First-principles data

r²SCAN0 predicts that Ba7Ca8PbO16 (#6) has a calculated band gap of 5.06 eV.

HSE06 gives Sr4Bi3Mn7AlO24 (R3) a calculated band gap of 2.14 eV.

r²SCAN predicts that Mn3TiN4 (#139) has a calculated band gap of 0.00 eV.

r²SCAN gives NaBe4NbO7 (#186) a calculated band gap of 3.82 eV.

HSE06 predicts that Ca2TiGeO6 (#14) has a calculated band gap of 4.83 eV.

r²SCAN predicts that Sr4TaO6 (#167) has a calculated band gap of 0.41 eV.

HSE06 predicts that Ge3I4Br2 (#164) has a calculated band gap of 2.14 eV.

r²SCAN+rVV10 predicts that Y2C3I (#12) (no spin) has a calculated band gap of 0.00 eV.

HSE06 predicts that GdCu8Cd3GaGe3Te4Se12 (#6) has a calculated band gap of 0.66 eV.

HSE06 predicts that KLiSc2Te4 (Cmcm) has a calculated band gap of 1.31 eV.

HSE06 gives ordered Cs0.5K0.5Si (#142) a calculated band gap of 1.83 eV.

G0W0 with spin-orbit coupling predicts that ordered CdSe0.75S1.25 (#146) has a calculated band gap of 2.05 eV.

HSE06 predicts that BeRh2O4 (#62) has a calculated band gap of 2.85 eV.

r²SCAN predicts that Zr2GeSiTe2 (#115) has a calculated band gap of 0.00 eV.

HSE06 predicts that Be2GaSi2N5 (P21) has a calculated band gap of 6.25 eV.

r²SCAN0 predicts that AuAl7F24 (#2) (no spin) has a calculated band gap of 3.64 eV.

r²SCANh predicts that Ag3Sn5P6 (I-43m) has a calculated band gap of 1.15 eV.

r²SCAN gives TiMoGe4 (#180) a calculated band gap of 0.00 eV.

G0W0 with spin-orbit coupling gives RbAg2VSe3S (#1) a calculated band gap of 1.77 eV.

r²SCAN predicts that C15 LaRh2 (#227) has a calculated band gap of 0.00 eV. Experiment gives it a band gap of 0 eV (a metal, no gap).

r²SCAN gives Hf6Ga2Pb3C3 (#164) a calculated band gap of 0.00 eV.

PBEsol predicts that Nb2Ni3Si (#194) has a calculated band gap of 0.00 eV.

HSE06 gives KSbF5 (#1) a calculated band gap of 4.73 eV.

DD-r²SCANH with spin-orbit coupling gives CaYGaGeO6 (#4) a calculated band gap of 6.41 eV.

r²SCAN+rVV10 gives RbYHf2O6 (#123) a calculated band gap of 3.40 eV.

r²SCAN gives MgGa3Ru4(BO3)8 (#148) a calculated band gap of 0.00 eV.

an optimally tuned hybrid with spin-orbit coupling gives TlAsO3 (#148) a calculated band gap of 4.29 eV.

r²SCAN+rVV10 gives Ba2HgTe2 (P4/nmm) a calculated band gap of 1.21 eV.

HSE06 predicts that Ba3H2Si2O6 (P3) has a calculated band gap of 5.16 eV.

HSE06 with spin-orbit coupling predicts that BaAg2SiSe4 (#23) has a calculated band gap of 1.22 eV. As measured, BaAg2SiSe4 (tetragonal, I-42m) has a band gap of 1.83 eV.

PBE0 predicts that Zr2W2C3 (#12) has a calculated band gap of 0.00 eV.

HSE06 gives MoO2 (Pnma) a calculated band gap of 1.64 eV.